formula, case, method, net spin on all the Al atoms [electrons], net spin on all the C atoms [electrons], net spin on all the O atoms [electrons], net spin on all the Si atoms [electrons]
α-alumina, "C_Al–Si_Al complex, defect charge +1, electron spin 1/2, point symmetry ~C3", r2SCAN on HSE06 geometries, 0.05, 0.69, 0.26, 0.00